Simulation summary

| crystal | method | remark | log10 of the rate constant for desorption in s⁻¹ at 200 °C | log10 of the rate constant for desorption in s⁻¹ at 300 °C | log10 of the rate constant for desorption in s⁻¹ at 400 °C |
|---|---|---|---|---|---|
| SiCl2 adsorbed on Si-terminated ZrSi2(021) (axes c < a < b) | detailed balance with unit sticking on RPBE//rev-vdW-DF2 | the same calculation in rev-vdW-DF2 missed its lab check on binding energies | -0.1 | 2.8 | 4.8 |
| SiCl$_{4}$/Rh(211) | detailed balance with unit sticking on r²SCAN+rVV10//rev-vdW-DF2 | the same calculation in rev-vdW-DF2 missed its lab check on binding energies; the slab's lower magnetic state isn't used | 4.9 | 6.8 | 8.0 |